GAM run on Sr2Au2PAs (space group P-6m2) finished: C44 = 21.22 GPa, νH = 0.258, longitudinal wave velocity of the polycrystalline aggregate = 3.458 km/s, vt (polycrystal) = 1.975 km/s, ΘD (elastic) = 222.3 K
PET-OMat-S (machine-learned potential) run on GaIn4AsP4 (space group R3m) finished: C44 = 27.61 GPa, νH = 0.273, theoretical Vickers hardness (Hv, empirical model) = 4.730 GPa, longitudinal wave velocity of the polycrystalline aggregate = 4.639 km/s, vt (polycrystal) = 2.592 km/s, ΘD (elastic) = 290.3 K
EAM (force field) run on tetragonal PdPt2Al (space group P4/mmm, tetragonal) finished: C44 = 75.70 GPa, νH = 0.382, longitudinal wave velocity of the polycrystalline aggregate = 4.597 km/s, vt (polycrystal) = 2.008 km/s, ΘD (elastic) = 274.2 K
PET-OMat-S (machine-learned potential) run on tetragonal Pt5Al (space group P4/mmm, tetragonal) finished: C44 = 78.89 GPa, νH = 0.365, longitudinal wave velocity of the polycrystalline aggregate = 4.113 km/s, vt (polycrystal) = 1.895 km/s, ΘD (elastic) = 256.4 K
EAM (force field) run on Fe7Pt (space group I4/mmm) finished: C44 = 128.1 GPa, νH = 0.311, longitudinal wave velocity of the polycrystalline aggregate = 5.536 km/s, vt (polycrystal) = 2.901 km/s, ΘD (elastic) = 427.3 K
SevenNet-0 (machine-learned potential) run on rhombohedral BaCuZnAl (space group R3m, rhombohedral) finished: C44 = 12.15 GPa, νH = 0.328, longitudinal wave velocity of the polycrystalline aggregate = 3.565 km/s, vt (polycrystal) = 1.802 km/s, ΘD (elastic) = 207.4 K
r²SCAN run on tetragonal CuTlS2 (space group P-4m2, tetragonal) finished: C44 = 30.00 GPa, νH = 0.343, longitudinal wave velocity of the polycrystalline aggregate = 3.899 km/s, vt (polycrystal) = 1.908 km/s, ΘD (elastic) = 226.7 K
Stillinger-Weber (force field) run on rhombohedral ordered Cd0.25Hg0.75S0.75Te0.25 (space group R3m, rhombohedral) finished: C44 = 21.34 GPa, νH = 0.324, longitudinal wave velocity of the polycrystalline aggregate = 3.551 km/s, vt (polycrystal) = 1.814 km/s, ΘD (elastic) = 201.6 K
EAM (force field) run on tetragonal TaPt7 (space group I4/mmm, tetragonal) finished: C44 = 67.57 GPa, νH = 0.414, longitudinal wave velocity of the polycrystalline aggregate = 3.764 km/s, vt (polycrystal) = 1.439 km/s, ΘD (elastic) = 195.2 K
SevenNet-0 (machine-learned potential) run on GdNdO2 (space group R-3m) finished: C44 = 50.18 GPa, νH = 0.313, longitudinal wave velocity of the polycrystalline aggregate = 4.351 km/s, vt (polycrystal) = 2.269 km/s, ΘD (elastic) = 302.1 K
MACE-MPA-0 (machine-learned potential) run on Ni5Au2Sb (space group I4/mmm) finished: C44 = 70.58 GPa, νH = 0.353, longitudinal wave velocity of the polycrystalline aggregate = 4.314 km/s, vt (polycrystal) = 2.054 km/s, ΘD (elastic) = 286.9 K
PET-OMAD-S (machine-learned potential) run on rhombohedral In7As3Bi4 (space group R3m, rhombohedral) finished: C44 = 15.16 GPa, νH = 0.328, longitudinal wave velocity of the polycrystalline aggregate = 3.065 km/s, vt (polycrystal) = 1.550 km/s, ΘD (elastic) = 160.4 K
MACE-MPA-0 (machine-learned potential) run on tetragonal BaAuGe3 (space group I4mm, tetragonal) finished: C44 = 28.46 GPa, νH = 0.331, longitudinal wave velocity of the polycrystalline aggregate = 3.456 km/s, vt (polycrystal) = 1.736 km/s, ΘD (elastic) = 201.7 K
r²SCAN run on tetragonal Sr3ScPt4 (space group P4/mmm, tetragonal) finished: C44 = 26.15 GPa, νH = 0.314, longitudinal wave velocity of the polycrystalline aggregate = 3.393 km/s, vt (polycrystal) = 1.767 km/s, ΘD (elastic) = 208.1 K
PET-OMat-S (machine-learned potential) run on Sc3As2Se (space group P63/mmc) finished: C44 = 62.83 GPa, νH = 0.236, longitudinal wave velocity of the polycrystalline aggregate = 5.532 km/s, vt (polycrystal) = 3.254 km/s, ΘD (elastic) = 390.4 K
r²SCAN run on tetragonal BaCaPt (space group P4/nmm, tetragonal) finished: C44 = 9.07 GPa, νH = 0.354, longitudinal wave velocity of the polycrystalline aggregate = 2.818 km/s, vt (polycrystal) = 1.339 km/s, ΘD (elastic) = 142.2 K